Calculated properties

[r²SCAN+rVV10] BiZnO₂F in P4mm, tetragonal, (101) surface plane: surface formation energy = 0.87 J/m2
[r²SCAN] SrBe₃O₄ in P6̄2c, hexagonal, neutral missing Be atom, Be-rich: defect formation enthalpy ΔHf = 8.41 eV
[r²SCAN+rVV10] K₄MgI₆ in R3̄c, rhombohedral: bulk modulus B0 = 15 GPa
[r²SCAN] Li₃MgCd₂Te₃Br₃ in Pmn2₁, orthorhombic, (110) surface plane: surface formation energy = 0.22 J/m2
[r²SCAN] CuTa₂S₄ in Pmn2₁, orthorhombic, (001) surface plane: surface formation energy = 0.64 J/m2
[r²SCAN] LaRuRhH₂ in C2/c, monoclinic: volumetric mass density = 8.89 g/cc, energy relative to competing phases = 179 meV/atom, cohesive energy = 4.44 eV/atom, DOS at the Fermi level = 0.37 per eV per atom
[OFR2] Pt₄AlGe₃ in Pmn2₁, orthorhombic: ΔHf = -0.61 eV/atom
[HSE06] Ba2ScAlO5 in P63/mmc: computed min. direct gap = 3.74 eV, volumetric mass density = 5.00 g/cc, energy relative to competing phases = -16 meV/atom
[r²SCAN] TaO in C2/m: volumetric mass density = 13.78 g/cc, energy relative to competing phases = 259 meV/atom, cohesive energy = 7.33 eV/atom, DOS at the Fermi level = 0.12 per eV per atom
[r²SCAN] NaZnInSeS2 in R3m: atomic volume = 21.5 Å³/atom
[HSE06] PbHfO4 in P2/c: computed bandgap = 3.12 eV
[an optimally tuned hybrid (PBE-based, with a spin-orbit correction)] gamma-sodium molybdate: excess of the minimum direct energy gap over Eg as predicted by the optimally tuned hybrid = 0.03 eV
[r²SCAN+rVV10] LiZnBeAlSe4 in Pc: magnetic moment = 0.00 μB/atom
[r²SCAN] KCuSc2S4 in Cmcm: ΔHf = -1.76 eV/atom
[r²SCAN] Ge₂SiN₄ in P2₁/m, monoclinic: atomic volume = 11.7 Å³/atom
[r²SCAN] Hf₂TiO₆ in P2₁/c, monoclinic, (121̄) surface plane: surface formation energy = 1.44 J/m2
[HSE06] Cs₃Ta₂As₄O₁₂I in R3̄, rhombohedral: computed bandgap = 4.40 eV
[r²SCAN] Sr₂Pa₂O₇ in P2₁, monoclinic, (001) surface plane: surface formation energy = 0.56 J/m2
[r²SCAN] Cd₁₄SnSe₁₆ in Cm, monoclinic: computed bandgap = 0.80 eV
[r²SCAN] LiRh₂O₄ in P2/m, monoclinic: ΔHf = -1.16 eV/atom
[r²SCAN] La₁₂BiMg₃Al₅Se₂₇ in P3, trigonal: bulk modulus B0 = 47 GPa
[r²SCAN] Ti₄Co₇Si₄ in P4̄m2, tetragonal: atomic volume = 12.1 Å³/atom
[r²SCAN+rVV10] SrPbMo₂O₈ in I4̄, tetragonal: magnetic moment = 0.00 μB/atom
[r²SCAN+U] Cs₂TiCl₄ in C2/c, monoclinic: bulk modulus B0 = 15 GPa